{"compound": "fluorinated (-111) facet of m-HfO2 (θ_F = 18.3 nm⁻²)", "system": "C atom (in C2H6, which has no bond to the surface; bonded to 3 H and C; one of 2 alike) of reacted AlMe3 (split into CH3Al (on F) and C2H6 (with no bond to the surface)), adsorbed at a surface density of 0.76 × 10¹⁴ per cm²", "method": "HSE06 ΔSCF on r2SCAN+rVV10 geometries", "remark": "its lab check passed, but had no case like this; the surface is metastable, as it has a lower form; other products may be lower", "C 1s XPS binding energy referred to the vacuum level of the surface before adsorption and calibrated to a single measured peak [eV]": 290.80}
{"compound": "adsorbate-free Ru(0001)", "system": "C atom (in C2H6N; bonded to 3 H and N; one of 2 alike) of the adsorbed product of the step SiMe3(NMe2) → SiMe3* + NMe2*, adsorbed at a surface density of 0.99 × 10¹⁴ per cm²", "method": "RPBE ΔSCF on r2SCAN+rVV10 geometries", "remark": "its lab check passed, but had no case like this; the product may have lower forms", "C 1s XPS peak position on a Fermi-referenced binding-energy scale calibrated with one measured line [eV]": 285.08}
{"compound": "Si(100)-(2×1) slab with one OH at the same end of every dimer in a row and one H at the opposite end", "system": "C atom (in C5H2F6O2; bonded to H and 2 C) of reacted hexafluoroacetylacetone (enol) (inserted into a surface Si-Si bond), adsorbed at a surface density of 0.85 × 10¹⁴ per cm²", "method": "r2SCAN ΔSCF on r2SCAN+rVV10 geometries", "remark": "its lab check passed, but had no case like this; other products may be lower", "C 1s XPS binding energy referred to the vacuum level of the surface before adsorption and calibrated to a single measured peak [eV]": 289.35}
{"compound": "adsorbate-free Cu(111)", "system": "C atom (bonded to 2 F and C, and to Cu of the surface; one of 2 alike) of intact adsorbed C2F4, adsorbed at a surface density of 1.14 × 10¹⁴ per cm²", "method": "r2SCAN ΔSCF on r2SCAN+rVV10 geometries", "remark": "its lab check passed, but had no case like this", "C 1s XPS peak position on a Fermi-referenced binding-energy scale calibrated with one measured line [eV]": 286.76}
{"compound": "α-cristobalite SiO2(101) surface with 4.9 single silanol groups per nm²", "system": "C atom (in C12H15HfO; bonded to 3 H and C; one of 2 alike) of the adsorbed product of the step O-Hf(MeCp)2(OMe)* + H2O → O-Hf(MeCp)2(OH)* + MeOH (earlier: Hf(MeCp)2Me(OMe) binds at O-H and loses Me as CH4), adsorbed at a surface density of 0.61 × 10¹⁴ per cm²", "method": "PBEsol ΔSCF on r2SCAN+rVV10 geometries", "remark": "its lab check passed, but had no case like this; the product may have lower forms", "C 1s XPS binding energy referred to the vacuum level of the surface before adsorption and calibrated to a single measured peak [eV]": 290.64}
{"compound": "clean TiN(100) slab", "system": "C atom (in C2F3O2; bonded to 3 F and C) of reacted CF3COOH (split into C2F3O2 (on Ti) and H (on N)), adsorbed at a surface density of 0.86 × 10¹⁴ per cm²", "method": "PBEsol ΔSCF on r2SCAN+rVV10 geometries", "remark": "its lab check passed, but had no case like this; other products may be lower; a charge-transfer final state, so the main line may lie higher", "C 1s XPS peak position on a Fermi-referenced binding-energy scale calibrated with one measured line [eV]": 292.23}
{"compound": "a-Al2O3 with OH coverage of 7.2 nm⁻²", "system": "C atom (bonded to 3 C) of intact adsorbed benzaldehyde, adsorbed at a surface density of 0.90 × 10¹⁴ per cm²", "method": "HSE06 ΔSCF on r2SCAN+rVV10 geometries", "remark": "its lab check passed, but had no case like this; one small patch, and a learned potential made the glass; the surface is metastable, as it has a lower form; less sure, as electrons probably drifted into a level that the hole pulls down", "C 1s XPS binding energy referred to the vacuum level of the surface before adsorption and calibrated to a single measured peak [eV]": 291.00}
{"compound": "adsorbate-free Rh(111)", "system": "C atom (bonded to 3 H and C; one of 2 alike) of intact adsorbed Ru(EtCp)2, adsorbed at a surface density of 1.01 × 10¹⁴ per cm²", "method": "RPBE ΔSCF on r2SCAN+rVV10 geometries", "remark": "its lab check passed, but had no case like this; partly dissociated, with a bond stretched by over 18%", "C 1s XPS peak position on a Fermi-referenced binding-energy scale calibrated with one measured line [eV]": 284.35}
{"compound": "gaseous triisopropylaluminium (Al(iPr)3)", "system": "C atom (bonded to 3 H and C; one of 6 alike), isolated gas-phase molecule", "method": "r2SCAN ΔSCF on r2SCAN+rVV10 geometries", "remark": "its lab check passed, but lacked some of these elements", "C 1s core-electron binding energy (CEBE) relative to vacuum after calibration to a single measured line [eV]": 290.18, "C 1s BE shift from C with 4 bonded H neighbors in CH4 vapor [eV]": -0.66, "initial-state component of the C 1s binding energy shift with respect to C coordinated by 4 H atoms in gaseous CH4 [eV]": 0.18, "electronic relaxation part of the carbon 1s XPS shift, referenced to C attached to 4 H in CH4 vapour [eV]": -0.84}
{"compound": "bare Mo(110)", "system": "C atom (bonded to 2 F and C, and to Mo of the surface) of intact adsorbed hexafluorobutadiene, coverage 0.89 per nm²", "method": "PBEsol ΔSCF on r2SCAN+rVV10 geometries", "remark": "its lab check passed, but had no case like this; at best metastable, as a reacted form is lower", "C 1s XPS peak position on a Fermi-referenced binding-energy scale calibrated with one measured line [eV]": 287.59}
{"compound": "clean RuAl(110) slab", "system": "C atom (bonded to O and Co, and to 2 Ru and Al of the surface; one of 2 alike) of intact adsorbed CoCp(CO)2, adsorbed at a surface density of 1.00 × 10¹⁴ per cm²", "method": "PBEsol ΔSCF on r2SCAN+rVV10 geometries", "remark": "its lab check passed, but had no case like this", "C 1s XPS peak position on a Fermi-referenced binding-energy scale calibrated with one measured line [eV]": 285.57}
{"compound": "gaseous triisopropoxyborane (B(OiPr)3)", "system": "C atom (bonded to H, O and 2 C; one of 3 alike), isolated gas-phase molecule", "method": "RPBE ΔSCF on r2SCAN+rVV10 geometries", "C 1s core-electron binding energy (CEBE) relative to vacuum after calibration to a single measured line [eV]": 291.79, "C 1s BE shift from C with 4 bonded H neighbors in CH4 vapor [eV]": 0.95}